Simulation summary

4H-SiC, La-for-C substitution (La_{C}), 4H phase, 1×10²⁰ cm⁻³ of off-center La_C(h) in the -1 charge state, without electron-phonon scattering by PBEsol (partly with r²SCAN force constants) + T-matrix and Boltzmann transport (remark: the same calculation in r2SCAN missed its lab check on dopants that give free carriers; the defect's scattering is probably a little low; from a small supercell, whose images affect the defect strongly) -> 300 K lattice thermal conductivity k_⊥c 107 W/m-K, lattice thermal conductivity along the c axis at room temperature 98.2 W/m-K
one oxygen atom introduced into the amorphous WN structure, avg. over cells, w/o ZPE by PBEsol on rescaled r²SCAN geometries (remark: not checked against measurements; the glass itself settled at a site, which makes this unsure; one hop may have a higher saddle; an unconverged hop may be higher; leaves out a cell with no converged saddle; for H in metallic glasses such barriers are mostly above the measured ones; a learned potential made the glass) -> activation energy for diffusion 1.83 eV
an isolated pair of neutral Cs and Hf atoms, lowest electronic state found by scalar-relativistic r²SCAN -> ΔE from the lowest to the next-lowest electronic configuration found at R = 0.5 Å 0.87 eV, ΔE from the lowest to the next-lowest electronic configuration found at R = 0.7 Å 0.44 eV, ΔE from the lowest to the next-lowest electronic configuration found at R = 0.8 Å 0.56 eV, ΔE from the lowest to the next-lowest electronic configuration found at R = 0.9 Å 0.28 eV, ΔE from the lowest to the next-lowest electronic configuration found at R = 1 Å 0.67 eV, ΔE from the lowest to the next-lowest electronic configuration found at R = 1.2 Å 0.32 eV
alpha-Ta, vacancy (V_{Ta}) by RPBE (remark: the same calculation in PBEsol missed its lab check) -> relaxation volume -8.2 Å^3, rate of change of formation energy with (110) in-plane biaxial tensile strain 94 meV/%, formation energy change per unit tensile strain under [100] uniaxial stress 23 meV/%
methylated amorphous SiO2 (a model of SiOCH), with 2.8 Si-CH3 and 1.4 OH per nm², carrying the product of O-H* + RuCp2 → O-Ru(C5H5)* + CpH, reaction Ru(C5H5)* + H2 → RuH(C5H5)* + H* (with that H on an atom that held the fragment), 1.45 nm² supercell, gas pressure 10 Pa by transition-state theory on ωB97M-V//r²SCAN+rVV10 (remark: not checked against measurements; one patch of a glass that a learned potential made; the product can fall back, so it assumes a further step that takes 1 s; the slab may have a lower form) -> log10 of the net rate per site in s⁻¹ at 150 °C, ignoring competing reactions -15.2, log10 of the net rate per site in s⁻¹ at 250 °C, ignoring competing reactions -14.2, log10 of the net rate per site in s⁻¹ at 350 °C, ignoring competing reactions -13.6, log10 of the net rate per site in s⁻¹ at 450 °C, ignoring competing reactions -13.1
Ru (#194), freestanding 0.7 nm thick membrane with (10-10) surface orientation, made, 6 atomic planes, Ru termination top and bottom with bulk-truncated d_12 = 0.78 Å, ordered O adsorption on the top side, coverage 8.7 atoms/nm² by RPBE on rescaled r²SCAN geometries (remark: not checked against measurements) -> E_ads per O atom (vs. ½ O2, negative = exothermic, ZPE excluded) -2.14 eV
6.25 cat.% Sr-doped monoclinic (P21/c) HfO2 with charge-compensating vacancies on 3.12% of the oxygen sites and the dopants filling consecutive cation planes perpendicular to the c axis of the polar phase, Hf30Sr2O62 cell at its equilibrium lattice parameters by r²SCAN+rVV10 -> orientationally averaged static dielectric constant, clamped cell 17.1, smallest principal component of the clamped static dielectric tensor 14.7, intermediate principal component of the static permittivity tensor (clamped) 17.5, largest eigenvalue of the static dielectric tensor at fixed strain 19.0
CH3 adsorbed on Cu(111) by optB88-vdW//rev-vdW-DF2 (remark: the same calculation in rev-vdW-DF2 missed its lab check on binding energies) -> adsorption Gibbs free energy ΔG_ads(T, p) at T = 200 °C and p = 10 Pa, harmonic approximation -0.35 eV, adsorption Gibbs free energy ΔG_ads(T, p) at T = 300 °C and p = 10 Pa, harmonic approximation -0.11 eV, adsorption Gibbs free energy ΔG_ads(T, p) at T = 400 °C and p = 10 Pa, harmonic approximation 0.12 eV
N2O adsorbed on Si(100)-(2×1), with one F on each dimer atom, coverage 0.85 per nm², intact by HSE06-D3//r²SCAN+rVV10 (remark: not checked against measurements; at best metastable, as a reacted form is lower in r2SCAN+rVV10) -> electronic adsorption energy ΔE_ads, exothermic negative -0.33 eV
S at the Σ3 (111)[1-10] symmetric tilt grain boundary in bcc Mo, one solute atom per 0.69 nm² by r2SCAN meta-GGA (remark: only its sign was checked against measurements) -> change in ideal work of separation per segregant atom, Rice-Wang thermodynamic model, segregant at its most favourable site on either fracture surface (negative if embrittling) -2.03 eV, W_sep(segregated) − W_sep(clean), solute at the lowest-energy site on either fracture surface -0.47 J m⁻²
SiCl4 adsorbed on GaN(10-10), with one OH on each top Ga and one H on each top N, coverage 1.01 per nm², intact by ωB97M-V//r²SCAN+rVV10 (remark: not checked against measurements; at best metastable, as a reacted form is lower in r2SCAN+rVV10) -> electronic adsorption energy ΔE_ads, exothermic negative -0.84 eV
amorphous In-Ga-Zn oxide (In:Ga:Zn = 2:1:1), 13 O atoms (those within 4 Å of the defect) at interstitial H (charge -1; as H on metal; nearest metals In at 1.8 Å, In at 1.9 Å, Ga at 2.8 Å, In at 3.4 Å and Ga at 3.5 Å) by r2SCAN meta-GGA (remark: not checked against measurements; a learned potential made the glass; usually not the lowest form at this charge; without the cell's charged background, about 0.2 eV higher per unit of positive charge) -> site-averaged initial-state O 1s CLBE shift relative to the same sites without the defect -0.10 eV
SrPt2 (Fd-3m), r2SCAN structure by HSE06 hybrid DFT -> ⟨v_F⟩ 5.58 ×10⁵ m/s
amorphous InGaZnO4 (cooled at 270 K/ps), In atom (bonded to 5 O at 2.04 to 2.39 Å), defect-free, quenched sample 2 by HSE06 on r²SCAN geometries (remark: such values missed their lab check, which had only other elements; a learned potential made the glass) -> ¹¹⁵In quadrupole coupling C_Q (eQV_zz/h) 197 MHz
beta-WB (#63) by r²SCAN with spin–orbit coupling (remark: not checked against measurements) -> Fermi surface area (both spin channels included) 41.6 Å⁻², ⟨v_F⟩ 7.80 ×10⁵ m/s, density of states at the Fermi level 0.394 states/(eV atom)
a C dangling bond (backed by three Si) with added F near the interface of SiO2 on the polar faces of 4H-SiC (model 3), 0.9 Å into the 4H-SiC from interface 2, the C face, (000-1), of 4H-SiC against SiO2 by r2SCAN meta-GGA (remark: one site in one model; the site was built around H, so may be tight; a lower structure may be missing; not checked against measurements) -> binding energy (positive if bound) relative to interstitial F 7.1 Å into the 4H-SiC (Fermi level at the VBM of 4H-SiC) 4.40 eV, binding energy (positive if bound) relative to interstitial F 7.1 Å into the 4H-SiC (Fermi level at mid-gap of 4H-SiC) 4.20 eV, binding energy (positive if bound) relative to interstitial F 7.1 Å into the 4H-SiC (Fermi level at the CBM of 4H-SiC) 1.71 eV
P42/nmc tetragonal modification of ZrO2, pinned to the (101) surface mesh of the polar phase at -2% biaxial strain, own lowest-energy film orientation by r2SCAN meta-GGA (remark: the same calculation in r2SCAN+rVV10 missed its lab check) -> orientationally averaged static dielectric constant, clamped cell 42.2, static ε^S_33 in the film frame, fourfold axis at ~45° to the film normal 42.2, smallest principal component of the clamped static dielectric tensor 17.7, intermediate principal component of the static permittivity tensor (clamped) 48.2, largest eigenvalue of the static dielectric tensor at fixed strain 60.7
polar orthorhombic (Pca2_1) ZrO2, Y on 6.25% of cation sites, Ti on 3.12% of cation sites, compensating O vacancies on 1.56% of O sites, stress-free, one SQS (Zr29Y2TiO63), homogeneous switching, polar layers become spacers and spacers become polar by DFT-LDA (remark: not checked against measurements) -> barrier height for polarization switching 19.1 meV per formula unit, E_reversed − E_initial (dopants fixed in place) 10.1 meV per formula unit, spontaneous polarization P_s (half the switched charge along c) 49.7 μC cm⁻²
SiMe3(NHSiMe3) adsorbed on amorphous Si3N4 with 4.3 NH2 and 4.3 NH per nm², adsorbed without dissociation, 0.86/nm² by HSE06-D3//r²SCAN+rVV10 (remark: not checked against measurements; one small patch, and a learned potential made the glass; the surface is metastable, as it has a lower form) -> electronic adsorption energy ΔE_ads, exothermic negative -1.00 eV
H-covered Si0.5Ge0.5(100)-(2×1) in which both atoms of every dimer carry one H each, reaction Ge-H* + Ge2H6 → Ge-GeH3* + GeH4, 1.22 nm² supercell, gas pressure 10 Pa by transition-state theory on r²SCAN+rVV10 (remark: this method missed its lab check on sticking probabilities; one random arrangement of the alloy; with estimated vibrations) -> log10 of the net rate per site in s⁻¹ at 150 °C, ignoring competing reactions -22.2, log10 of the net rate per site in s⁻¹ at 250 °C, ignoring competing reactions -17.9, log10 of the net rate per site in s⁻¹ at 350 °C, ignoring competing reactions -14.9, log10 of the net rate per site in s⁻¹ at 450 °C, ignoring competing reactions -12.7
adsorbate-free Co(0001), surface Co atom (bonded to 9 Co, and to N and F of the adsorbate; 0.3 Å above the adsorbate-free surface's top heavy atom) beside reacted NF3 (split into N (on Co) and 3 × F (on Co)), θ = 1.19 nm⁻² by r²SCAN+rVV10 (remark: other products may be lower) -> length of the shortest cobalt–cobalt bond 2.45 angstrom, upper end of the Co–Co bond-length range 2.65 angstrom, Co–N bond length to the adsorbate 1.86 angstrom, Co–F bond length to the adsorbate 2.04 angstrom
short-circuited Mo(110)/Hf0.5Zr0.5O2(001)/Mo(110) capacitor with a monoclinic (P21/c) film, 8 cation planes thick, ordered alloy, clamped to the polar phase's lattice, twofold axis a along the polar phase's long axis, bcc Mo strained to fit the film, abrupt single-domain model by RPBE on r²SCAN+rVV10 geometries (remark: not checked against measurements) -> magnitude of the film's internal electric field along the surface normal 0.2 MV/cm
breaking of the Ge-H bond by aqueous OH⁻ in germanium modeled as the cluster GeH(GeH3)2-H, 1 M etchant, +6 explicit H2O, direct reaction, no adduct formed by LC-ωPBE-D3(BJ)/SMD//B3LYP-D4 (remark: this method missed its lab check; ωB97M-V's barriers for Ge and SiGe are far above those from measured etch rates) -> maximum Gibbs energy rise from the reactants or any minimum to a later transition state at 25 °C 122.8 kJ/mol, log10(k_Eyring/s⁻¹) per bond at 25 °C with 1 mol/L etchant -8.7
fluorinated α-phase Al2O3(0001) with 15.3 F per square nanometre, ligand transfer F* + BCl3 → Cl* + BFCl2, which hands Cl to a top Al atom (originally bonded to 3 O and 3 F; already with 2 Cl in place of as many F), 1.37 nm² slab cell by rev-vdW-DF2//r²SCAN+rVV10 (remark: not checked against measurements) -> adsorption energy before reaction (negative if bound) -0.29 eV
an isolated pair of neutral Rh and Tl atoms, lowest electronic state found, spin-unrestricted by scalar-relativistic Hartree-Fock (remark: unlike r2SCAN's) -> net unpaired electron count at an internuclear distance of 0.5 Å 2, net unpaired electron count at an internuclear distance of 1.1 Å 4, net unpaired electron count at an internuclear distance of 1.2 Å 4, net unpaired electron count at an internuclear distance of 1.3 Å 2, net unpaired electron count at an internuclear distance of 1.4 Å 2, net unpaired electron count at an internuclear distance of 1.6 Å 2
m-HfO2, complex formed by interstitial H and a F-for-O substitution (H_{i}–F_{O}), charge -1, spin 1/2, on the O site with 3 Hf at a mean 2.08 Å, about C1 symmetry, nucleus: Hf with 7 O at 2.05 to 2.26 Å, 3.41 Å from the atom with the most spin by HSE06 hybrid DFT (remark: hardly checked against measurements for such a metal; this charge is never the stable one; the orbital term is left out, and may be large; the isotropic part lacks core polarization) -> A_iso(¹⁷⁷Hf) 25.7 MHz, dipolar ¹⁷⁷Hf hyperfine coupling constant T (A∥ = a_iso + 2T) -0.57 MHz
the aqueous conversion of [La(C3H2O4)(H2O)8]⁺ (capped square antiprismatic, singlet, ligand bound by 1 carboxyl O) to [La(C3H2O4)(H2O)7]⁺ (square antiprismatic, singlet, ligand bound by 1 carboxyl O), balanced by liquid water; ligand, in any protonation state: malonate by PBE0-D3(BJ)/SMD//B3LYP-D4 with no outer waters (remark: not checked against measurements) -> Gibbs energy change under standard-state conditions at 25 °C -8.8 kJ/mol
amorphous ternary oxide containing indium and gallium in a mole ratio of 1 to 5, In atom (neighbours O at 2.06, 2.11, 2.14, 2.14, 2.41 and 2.52 Å; nearest metal Ga at 2.92 Å; 3.45 Å from the defect) at interstitial H (charge 0; as H on metal; nearest metals Ga at 2.2 Å, Ga at 2.9 Å, In at 3.1 Å, Ga at 3.3 Å and Ga at 3.3 Å) by HSE06 on r²SCAN geometries (remark: a learned potential made the glass; the structure isn't a minimum in HSE06; this form is never the stable one in HSE06) -> l = 0 component of the spin population in the atom's PAW augmentation sphere 0.000 electrons, p-projected spin density integrated over the atomic PAW sphere 0.000 electrons, atomic d spin population ρ_d within the PAW radius 0.000 electrons
gas-phase reaction Ga(OMe)3 + H2S → Ga(OMe)2(SH) + MeOH by transition-state theory on ωB97M-V//PBE0-D3(BJ) (remark: not checked against measurements; the reactants first form a complex; the barrier from the reactants' complex may be much higher) -> base-10 logarithm of the per-molecule reaction rate in s⁻¹ at 200 °C and p(co-reactant) = 100 Pa 3.8, base-10 logarithm of the per-molecule reaction rate in s⁻¹ at 300 °C and p(co-reactant) = 100 Pa 3.6, base-10 logarithm of the per-molecule reaction rate in s⁻¹ at 400 °C and p(co-reactant) = 100 Pa 3.4
a-InGaZnO (In:Ga:Zn = 10:1:1), In atom (bonded to 6 O; 3.20 Å from the defect) at interstitial H (charge +1; as a hydroxyl; nearest metals In at 2.5 Å, In at 2.6 Å, In at 2.6 Å, In at 2.9 Å and In at 3.1 Å) by r2SCAN meta-GGA (remark: not checked against measurements; a learned potential made the glass; without the cell's charged background, about 0.2 eV higher per unit of positive charge; with the core hole its sign may differ) -> In 1s binding energy shift in the initial-state approximation, relative to the In mean in the pristine film 0.04 eV, initial-state In 1s core-level shift (CLS) from the same atom's binding energy in the pristine structure 0.04 eV
hafnon (HfSiO4), complex formed by a Si vacancy and an O vacancy (V_{Si}–V_{O}), charge -1, spin 1/2, about C1 symmetry, nucleus: Si with 4 O at 1.62 to 1.63 Å, 5.46 Å from the atom with the most spin by r²SCAN on HSE06 geometries (remark: this charge is never the stable one) -> spin density integrated over the atom's Voronoi cell 0.000 electrons
N(CH3)3 adsorbed on Al-terminated γ-TiAl(110) by optB88-vdW//rev-vdW-DF2 (remark: the same calculation in rev-vdW-DF2 missed its lab check) -> adsorbate binding energy (negative = attractive) -1.12 eV, formation energy E_f with respect to gaseous CH4, NH3 and H2 1.49 eV